{"formula": "Sc3Se", "sg": "I-4", "case": "(100) surface, 11.0 Å film", "xc": "MACE-MPA-0 (machine-learned potential)", "surface energy [J/m2]": 1.09}
{"formula": "Nb2Pd4InGa", "sg": "Pmmm", "case": "Zn substituting for Pd, 1 in 16", "xc": "PBEsol", "density of states within about 0.4 eV of the Fermi level [states/eV per atom]": 0.639}
{"formula": "LaAu4", "sg": "I4/mmm", "xc": "optB88-vdW", "calculated band gap [eV]": 0.00}
{"formula": "ScYSe2", "sg": "R3m", "case": "V_Se^× defect (site 2 of 2), relative to the pure elements, supercell of 28 atoms", "xc": "HSE06", "remark": "doubtful: it includes the strain energy of another functional's geometry", "formation energy [eV]": 4.83}
{"formula": "WNb3Se8", "sg": "Cm", "case": "ultrathin sheet, 1L", "xc": "r2SCAN", "work function [eV]": 5.57}
{"formula": "H2CuSeO5", "sg": "P-1", "case": "V_O^× defect (site 5 of 5), relative to the pure elements, supercell of 36 atoms", "xc": "PBEsol", "formation energy [eV]": 0.87}
{"formula": "YAl2InN4", "sg": "C2/m", "xc": "PBEsol", "shear modulus (Hill average) [GPa]": 121.6, "Young's modulus (Hill average) [GPa]": 304.0, "highest zone-centre vibration of the computed cell [cm⁻¹]": 637.3, "Poisson's ratio (Hill average)": 0.250, "longitudinal speed of sound in a polycrystal [km/s]": 7.793, "transverse speed of sound in a polycrystal [km/s]": 4.498}
{"formula": "rocksalt plutonium monoarsenide", "xc": "r2SCAN", "volume [Å³/atom]": 25.7}
{"formula": "MnFe2Co", "sg": "Pmm2", "case": "(110) surface, 5.7 Å film", "xc": "r2SCAN", "surface energy [J/m2]": 2.42}
{"formula": "LaY3Sc4O12", "sg": "Pm", "case": "Al substituting for Sc (site 2 of 2), 1 in 8", "xc": "HSE06", "calculated widest gap near the Fermi level [eV]": 6.175, "calculated gap between filled and empty levels [eV]": 6.175}
{"formula": "BaHAt", "sg": "P4/nmm", "case": "V_Ba^× defect, relative to the pure elements, supercell of 24 atoms", "xc": "rVV10", "remark": "doubtful: it includes the strain energy of another functional's geometry", "formation energy [eV]": 6.57}
{"formula": "Zn3MgO4", "sg": "Cmmm", "case": "Sn_Zn defect (site 2 of 2), 1/12 substitution", "xc": "r2SCAN", "lattice constant a [Å]": 6.114, "lattice constant b [Å]": 8.632, "lattice constant c [Å]": 3.065, "mean distance from the doped site to its 6 nearest neighbours [Å]": 2.312, "change in volume per atom [%]": 4.716}
{"formula": "SiWO5", "sg": "C2/c", "case": "Fe_Si defect, 1/4 substitution", "xc": "HSE06", "calculated widest gap near the Fermi level [eV]": 1.881, "calculated gap between filled and empty levels [eV]": 1.881, "net spin moment of the cell [μB]": 4, "largest spin moment on one atom [μB]": 3.240}
{"formula": "Ni6CoHf2", "sg": "C2/m", "xc": "BLYP", "remark": "doubtful: it includes the strain energy of another functional's geometry", "formation energy [eV/atom]": -0.42}
{"formula": "Au6RuHf2", "sg": "C2/m", "xc": "r2SCAN", "formation energy [eV/atom]": -0.40}
{"formula": "CsBrF2", "sg": "P63/mmc", "xc": "PBEsol", "remark": "doubtful", "hole mass (harmonic mean over directions) [m_e]": 3.241}
{"formula": "CdZnTe2", "sg": "C2", "case": "Ag substituting for Cd (site 2 of 3), 1 in 9", "xc": "r2SCAN+rVV10", "calculated widest gap near the Fermi level [eV]": 1.294, "calculated gap between filled and empty levels [eV]": 0.000}
{"formula": "Mg4Pb4S7Se", "sg": "C2/m", "xc": "r2SCAN", "lattice constant a [Å]": 26.64, "lattice constant b [Å]": 3.949, "lattice constant c [Å]": 6.845}
{"formula": "(11-20)-oriented Ga2Zn2Ca2Sr surface", "sg": "R-3m", "case": "4.5 Å thick", "xc": "r2SCAN", "remark": "doubtful", "density of states within about 0.2 eV of the Fermi level [states/eV per atom]": 0.469}
{"formula": "W3NbCN3", "sg": "P-6m2", "case": "Ta_W defect, 1/9 substitution", "xc": "PBEsol", "density of states within about 0.4 eV of the Fermi level [states/eV per atom]": 0.319}
{"formula": "W3MoCr2", "sg": "P4/mmm", "case": "(110) surface, 6.5 Å film", "xc": "r2SCAN", "mean distance to the nearest neighbour [Å]": 2.566, "distance between the film's outermost nuclei [Å]": 4.415, "shortest distance between two atoms [Å]": 2.510}
{"formula": "CuAgSr", "sg": "P-6m2", "xc": "HSE06", "remark": "doubtful: it includes the strain energy of another functional's geometry", "formation energy [eV/atom]": -0.14}
{"formula": "MoWNbTa", "sg": "F-43m", "case": "W_Mo^× defect, 32-atom supercell", "xc": "r2SCAN", "mean outward shift of the defect site's first shell of neighbours [Å]": 0.006, "largest shift of a host atom [Å]": 0.007}
{"formula": "(11-20)-oriented VMgN2 surface", "sg": "R-3m", "case": "4.3 Å thick", "xc": "r2SCAN", "ionization energy [eV]": 3.83}
{"formula": "(110)-oriented Al3CuCo2 surface", "sg": "P4/mmm", "case": "6.0 Å thick", "xc": "HSE06", "density of states within about 0.2 eV of the Fermi level [states/eV per atom]": 0.226, "spin polarisation near the Fermi level [%]": 3.99}
{"formula": "Pt5Ta", "sg": "Cmmm", "xc": "r2SCAN+SOC", "density of states within about 0.2 eV of the Fermi level [states/eV per atom]": 0.683}
{"formula": "bismuth selenide bromide", "sg": "P63mc", "case": "ultrathin sheet, 4-layer-thick film", "experiment": "bulk BiSeBr (Pnma): optical gap 1.54 eV (light polarised E perpendicular to c)", "xc": "HSE06+D3", "remark": "doubtful: two programs disagree under rev-vdW-DF2", "calculated band gap [eV]": 1.21}
{"formula": "NiTiSi4", "sg": "C2/m", "case": "B_i^× defect, relative to the pure elements, supercell of 36 atoms", "xc": "r2SCAN", "formation energy [eV]": 0.54}
{"formula": "LiSr3IrO6", "sg": "R-3c", "xc": "r2SCAN+rVV10", "density of states within about 0.4 eV of the Fermi level [states/eV per atom]": 0.308, "spin polarisation near the Fermi level [%]": -93.82, "largest spin moment on one atom [μB]": 0.953}
{"formula": "Tl5F3Br2", "sg": "C2/m", "case": "Cl_F defect (4-fold site), 1/9 substitution", "xc": "r2SCAN", "substitution energy [eV]": 1.59}
{"formula": "Zn8S5Se3", "sg": "R3m", "xc": "r2SCAN+D4", "calculated widest gap near the Fermi level [eV]": 1.977, "calculated gap between filled and empty levels [eV]": 1.977}
{"formula": "TiZrHf2Se8", "sg": "P1", "case": "Cl_Se defect (site 4 of 8), 1/16 substitution", "xc": "optPBE-vdW", "substitution energy [eV]": -0.70}